DFT results

## CsHS (cesium hydrosulfide) [P2_1/m]
r²SCAN results
remark: without LO-TO splitting
top zone-centre optical mode: 2662 cm^-1

## Cu2Ti [P6/mmm]
EAM (force field) results
remark: without LO-TO splitting
top zone-centre optical mode: 238 cm^-1

## SnThLi2Se4 [P2/m], biaxial ε∥ = -2%, (001) plane
PBEsol results
remark: without LO-TO splitting
top zone-centre optical mode: 253 cm^-1

## CaNaRb2F6 [Fm-3m], at a pressure of 6 GPa
vdW-DF2 results
remark: without LO-TO splitting
top zone-centre optical mode: 483 cm^-1

## Fe2LaSi2 [I4/mmm]
WC results
remark: without LO-TO splitting
top zone-centre optical mode: 423 cm^-1

## rhombohedral CuLaO3, biaxial ε∥ = -1%, (10-10) plane
PBEsol results
remark: without LO-TO splitting
top zone-centre optical mode: 604 cm^-1

## TiNi2 [Fd-3m], +1.6% uniaxial strain along [001]
EAM (force field) results
remark: without LO-TO splitting
top zone-centre optical mode: 401 cm^-1

## InZr5 [Cmmm]
PBEsol results
remark: without LO-TO splitting
top zone-centre optical mode: 185 cm^-1